Crystal; System; Method; Remark; Result
amorphous In-Ga-Zn oxide (In:Ga:Zn = 2:1:2); "O atom (neighbours Zn at 1.95 Å (which has 5 O), Ga at 1.95 Å (5 O), In at 2.06 Å (6 O); 2.4 Å from the defect) at interstitial H (charge -1; as H on metal; nearest metals Ga at 1.7 Å, In at 1.8 Å, Zn at 3.0 Å, In at 3.0 Å and Zn at 3.1 Å)"; LAK on r²SCAN geometries; "such values missed their lab check; a learned potential made the glass; usually not the lowest form at this charge; includes a lasting rearrangement of the glass"; "nuclear quadrupole coupling constant C_Q of ¹⁷O 4.77 MHz; asymmetry parameter of the nuclear quadrupole interaction 0.41"
a-GaZnO (Ga:Zn = 2:1); "O atom (bonded to 3 Ga and 1 Zn; 3.24 Å from the defect) at an O vacancy (charge +2; the missing O was bonded to 2 Ga and 1 Zn; nearest metals Zn at 2.4 Å, Ga at 2.5 Å, Ga at 2.8 Å, Ga at 2.9 Å and Zn at 3.3 Å)"; DFT-r2SCAN; "such values missed their lab check; a learned potential made the glass"; "nuclear quadrupole coupling constant C_Q of ¹⁷O 4.09 MHz; asymmetry parameter of the nuclear quadrupole interaction 0.32"
a-InGaO (In:Ga = 1:2); O atom (bonded to 2 In and 1 Ga at 1.85 to 2.18 Å), defect-free quenched configuration #7; LAK on r²SCAN geometries; "such values missed their lab check; a learned potential made the glass"; nuclear quadrupole coupling constant C_Q of ¹⁷O -2.58 MHz
a-InZnO (In:Zn = 1:1); "O atom (bonded to 2 In and 1 Zn; 1.64 Å from the defect) at an O vacancy holding two H (charge +2; as one H on metal and a hydroxyl; the missing O was bonded to 3 In; nearest metals In at 1.9 Å, In at 2.3 Å, In at 2.7 Å, Zn at 3.3 Å and Zn at 3.4 Å)"; HSE06 on r²SCAN geometries; "such values missed their lab check; a learned potential made the glass; includes a lasting rearrangement of the glass"; nuclear quadrupole coupling constant C_Q of ¹⁷O 2.61 MHz
amorphous In-Ga-Zn oxide (In:Ga:Zn = 1:2:1); O atom (bonded to 1 In, 1 Ga and 1 Zn at 1.84 to 2.13 Å), defect-free, quenched sample 5; r²SCAN with semicore states; "such values missed their lab check; a learned potential made the glass"; nuclear quadrupole coupling constant C_Q of ¹⁷O 4.69 MHz
Ga2O3 (amorphous); "O atom (bonded to 3 Ga; 3.36 Å from the defect) at interstitial H (charge -1; as a hydroxyl; nearest metals Ga at 2.4 Å, Ga at 2.6 Å, Ga at 3.0 Å, Ga at 3.4 Å and Ga at 3.4 Å)"; LAK on r²SCAN geometries; "such values missed their lab check; a learned potential made the glass; metals trap two of the electrons; includes a lasting rearrangement of the glass"; nuclear quadrupole coupling constant C_Q of ¹⁷O 4.61 MHz
a-InZnO (In:Zn = 5:1); O atom (bonded to 3 In and 1 Zn at 1.99 to 2.37 Å) (the lower in coupling of 2 such), defect-free quenched configuration #6; r²SCAN with semicore states; "such values missed their lab check; a learned potential made the glass"; nuclear quadrupole coupling constant C_Q of ¹⁷O -2.57 MHz
amorphous phase of In-Ga-Zn-O with 3:1:1 cation stoichiometry; "O atom (bonded to 2 In and 1 Ga; 3.71 Å from the defect) at an O vacancy (charge 0; the missing O was bonded to 2 In and 1 Ga; nearest metals In at 1.6 Å, Ga at 1.7 Å, In at 2.2 Å, In at 3.1 Å and Zn at 3.5 Å)"; LAK on r²SCAN geometries; "such values missed their lab check; a learned potential made the glass"; nuclear quadrupole coupling constant C_Q of ¹⁷O 4.61 MHz
a-InZnO (In:Zn = 1:5); "O atom (bonded to 1 In and 3 Zn; 3.01 Å from the defect) at an O vacancy (charge +2; the missing O was bonded to 4 Zn; nearest metals Zn at 1.7 Å, Zn at 2.4 Å, Zn at 2.7 Å, Zn at 2.9 Å and In at 3.1 Å)"; LAK on r²SCAN geometries; "such values missed their lab check; a learned potential made the glass; includes a lasting rearrangement of the glass; the sign means little, as η is near 1"; nuclear quadrupole coupling constant C_Q of ¹⁷O -2.52 MHz
a-InGaO (In:Ga = 1:5); O atom (bonded to 3 Ga at 1.85 to 1.99 Å), defect-free quenched configuration #7; r²SCAN with semicore states; "such values missed their lab check; a learned potential made the glass"; nuclear quadrupole coupling constant C_Q of ¹⁷O 6.53 MHz
amorphous phase of In-Ga-Zn-O with 1:3:6 cation stoichiometry; "O atom (bonded to 2 Ga and 1 Zn; 3.56 Å from the defect) at interstitial H (charge -1; as H on metal; nearest metals Zn at 1.7 Å, Zn at 1.9 Å, Zn at 2.0 Å, Zn at 3.1 Å and Zn at 3.4 Å)"; LAK on r²SCAN geometries; "such values missed their lab check; a learned potential made the glass; usually not the lowest form at this charge; includes a lasting rearrangement of the glass"; nuclear quadrupole coupling constant C_Q of ¹⁷O 4.65 MHz
a-GaZnO (Ga:Zn = 1:2); "O atom (bonded to 1 Ga and 2 Zn; 2.94 Å from the defect) at an O vacancy holding two H (charge +2; as one H on metal and a hydroxyl; the missing O was bonded to 1 Ga and 3 Zn; nearest metals Ga at 1.7 Å, Zn at 2.3 Å, Zn at 2.8 Å, Zn at 3.0 Å and Zn at 3.4 Å)"; LAK on r²SCAN geometries; "such values missed their lab check; a learned potential made the glass"; nuclear quadrupole coupling constant C_Q of ¹⁷O 4.35 MHz
a-InZnO (In:Zn = 1:2); O atom (bonded to 1 In and 2 Zn at 1.94 to 2.10 Å), defect-free quenched configuration #6; r²SCAN with semicore states; "such values missed their lab check; a learned potential made the glass"; nuclear quadrupole coupling constant C_Q of ¹⁷O 3.56 MHz
InGaZnO4 (amorphous); "O atom (bonded to 1 In, 1 Ga and 2 Zn; 3.98 Å from the defect) at an O vacancy with one H 2.3 Å away (charge -1; as H on metal; the missing O was bonded to 3 In and 1 Ga; the metals nearest to the vacant site are In at 1.9 Å, In at 1.9 Å, Ga at 2.1 Å, In at 2.6 Å and Ga at 3.6 Å)"; HSE06 on r²SCAN geometries; "such values missed their lab check; a learned potential made the glass; it may ionize in a larger cell; metals trap two of the electrons, and in HSE06 such forms are almost never as stable as charge +1"; nuclear quadrupole coupling constant C_Q of ¹⁷O 2.33 MHz
a-GaZnO (Ga:Zn = 1:1); O atom (bonded to 1 Ga and 3 Zn at 1.90 to 1.98 Å), defect-free quenched configuration #6; r²SCAN with semicore states; "such values missed their lab check; a learned potential made the glass"; nuclear quadrupole coupling constant C_Q of ¹⁷O 2.73 MHz
a-InGaO (In:Ga = 3:1); "O atom (bonded to 3 In and 1 Ga; 3.08 Å from the defect) at interstitial H (charge -1; as H on metal; nearest metals In at 1.8 Å, In at 2.3 Å, Ga at 2.4 Å, Ga at 2.6 Å and Ga at 2.9 Å)"; LAK on r²SCAN geometries; "such values missed their lab check; a learned potential made the glass; it may ionize in a larger cell; usually not the lowest form at this charge"; nuclear quadrupole coupling constant C_Q of ¹⁷O -2.21 MHz
a-InZnO (In:Zn = 2:1); "O atom (bonded to 3 In and 1 Zn; 3.24 Å from the defect) at interstitial H (charge -1; as a hydroxyl; nearest metals Zn at 2.5 Å, In at 2.6 Å, In at 2.6 Å, Zn at 2.7 Å and In at 2.9 Å)"; LAK on r²SCAN geometries; "such values missed their lab check; a learned potential made the glass; it may ionize in a larger cell; metals trap two of the electrons, and in HSE06 such forms are almost never as stable as charge +1; includes a lasting rearrangement of the glass"; nuclear quadrupole coupling constant C_Q of ¹⁷O 1.68 MHz
amorphous In-Zn oxide (In:Zn = 1:3); O atom (bonded to 1 In and 3 Zn at 1.98 to 2.06 Å), defect-free, quenched sample 7; r²SCAN with semicore states; "such values missed their lab check; a learned potential made the glass; the sign means little, as η is near 1"; nuclear quadrupole coupling constant C_Q of ¹⁷O 1.32 MHz
amorphous phase of In-Ga-Zn-O with 3:2:1 cation stoichiometry; "O atom (bonded to 2 In, 1 Ga and 1 Zn; 3.12 Å from the defect) at interstitial H (charge +1; as a hydroxyl; nearest metals In at 2.5 Å, In at 2.5 Å, In at 2.6 Å, In at 3.1 Å and Ga at 3.3 Å)"; HSE06 on r²SCAN geometries; "such values missed their lab check; a learned potential made the glass"; nuclear quadrupole coupling constant C_Q of ¹⁷O 2.16 MHz
amorphous In-Ga-Zn oxide (In:Ga:Zn = 3:1:2); "O atom (bonded to 2 In and 2 Zn; 3.23 Å from the defect) at interstitial H (charge +1; as a hydroxyl; nearest metals In at 2.4 Å, In at 2.4 Å, Ga at 2.4 Å, Zn at 2.6 Å and Zn at 3.2 Å)"; HSE06 on r²SCAN geometries; "such values missed their lab check; a learned potential made the glass"; nuclear quadrupole coupling constant C_Q of ¹⁷O -2.23 MHz
amorphous In-Ga-Zn oxide (In:Ga:Zn = 2:3:1); "O atom (bonded to 1 In, 1 Ga and 2 Zn; 3.24 Å from the defect) at an O vacancy (charge 0; the missing O was bonded to 1 In, 2 Ga and 1 Zn; nearest metals In at 1.6 Å, Ga at 1.7 Å, Ga at 2.3 Å, Zn at 2.8 Å and Ga at 3.4 Å)"; LAK on r²SCAN geometries; "such values missed their lab check; a learned potential made the glass"; nuclear quadrupole coupling constant C_Q of ¹⁷O -0.97 MHz
amorphous phase of In-Ga-Zn-O with 4:1:1 cation stoichiometry; "O atom (bonded to 2 In and 2 Zn; 3.73 Å from the defect) at an O vacancy holding two H (charge +2; as one H on metal and a hydroxyl; the missing O was bonded to 4 In; nearest metals In at 2.1 Å, In at 2.3 Å, In at 2.5 Å, In at 2.6 Å and Ga at 3.3 Å)"; DFT-r2SCAN; "such values missed their lab check; a learned potential made the glass"; "nuclear quadrupole coupling constant C_Q of ¹⁷O 2.91 MHz; asymmetry parameter of the nuclear quadrupole interaction 0.37"
amorphous In-Ga-Zn oxide (In:Ga:Zn = 5:1:6); "O atom (bonded to 2 In and 2 Zn; to 2 In and 3 Zn without the defect; 2.81 Å from the defect) at an O vacancy holding two H (charge 0; as two H on metals; the missing O was bonded to 1 In and 2 Zn; nearest metals Zn at 1.9 Å, In at 2.1 Å, Zn at 2.1 Å, Zn at 2.8 Å and Zn at 3.0 Å)"; DFT-r2SCAN; "such values missed their lab check; a learned potential made the glass; includes a lasting rearrangement of the glass"; "nuclear quadrupole coupling constant C_Q of ¹⁷O 2.46 MHz; asymmetry parameter of the nuclear quadrupole interaction 0.48"
amorphous In-Ga oxide (In:Ga = 2:1); "O atom (bonded to 3 In; 3.63 Å from the defect) at interstitial H (charge -1; as a hydroxyl; nearest metals In at 2.5 Å, Ga at 2.6 Å, In at 2.6 Å, In at 2.7 Å and In at 3.3 Å)"; LAK on r²SCAN geometries; "such values missed their lab check; a learned potential made the glass; metals trap two of the electrons, and in HSE06 such forms are almost never as stable as charge +1"; nuclear quadrupole coupling constant C_Q of ¹⁷O 5.11 MHz
amorphous Ga-Zn oxide (Ga:Zn = 1:5); "O atom (bonded to 1 Ga and 3 Zn; 2.83 Å from the defect) at an O vacancy (charge +2; the missing O was bonded to 2 Ga and 1 Zn; nearest metals Zn at 2.3 Å, Ga at 2.9 Å, Ga at 2.9 Å, Zn at 3.0 Å and Zn at 3.2 Å)"; LAK on r²SCAN geometries; "such values missed their lab check; a learned potential made the glass; includes a lasting rearrangement of the glass"; nuclear quadrupole coupling constant C_Q of ¹⁷O 3.54 MHz
amorphous phase of In-Ga-Zn-O with 1:3:2 cation stoichiometry; "O atom (bonded to 1 In, 1 Ga and 1 Zn; 3.22 Å from the defect) at an O vacancy (charge 0; the missing O was bonded to 2 In and 1 Ga; nearest metals In at 1.3 Å, In at 1.8 Å, Ga at 2.9 Å, Zn at 3.3 Å and Zn at 3.5 Å)"; LAK on r²SCAN geometries; "such values missed their lab check; a learned potential made the glass"; nuclear quadrupole coupling constant C_Q of ¹⁷O 4.20 MHz
a-InGaO (In:Ga = 1:1); O atom (bonded to 3 In at 2.15 Å), defect-free quenched configuration #6; LAK on r²SCAN geometries; "such values missed their lab check; a learned potential made the glass"; nuclear quadrupole coupling constant C_Q of ¹⁷O 2.36 MHz
amorphous phase of In-Ga-Zn-O with 1:1:2 cation stoichiometry; "O atom (bonded to 1 In, 1 Ga and 1 Zn; 3.13 Å from the defect) at an O vacancy holding one H (charge +1; as H on metal; the missing O was bonded to 1 Ga and 2 Zn; nearest metals Ga at 1.9 Å, Zn at 1.9 Å, Zn at 2.5 Å, Ga at 3.3 Å and Zn at 3.4 Å)"; HSE06 on r²SCAN geometries; "such values missed their lab check; a learned potential made the glass"; nuclear quadrupole coupling constant C_Q of ¹⁷O 5.71 MHz
amorphous In-Ga-Zn oxide (In:Ga:Zn = 2:1:3); O atom (bonded to 1 In, 1 Ga and 1 Zn at 1.81 to 2.07 Å), defect-free, quenched sample 7; r²SCAN with semicore states; "such values missed their lab check; a learned potential made the glass"; nuclear quadrupole coupling constant C_Q of ¹⁷O -3.93 MHz
amorphous In-Ga-Zn oxide (In:Ga:Zn = 1:4:1); "O atom (bonded to 1 In and 2 Ga; 3.15 Å from the defect) at interstitial H (charge +1; as a hydroxyl; nearest metals Zn at 2.4 Å, Ga at 2.6 Å, In at 2.7 Å, Ga at 2.9 Å and Ga at 3.3 Å)"; HSE06 on r²SCAN geometries; "such values missed their lab check; a learned potential made the glass"; nuclear quadrupole coupling constant C_Q of ¹⁷O 5.43 MHz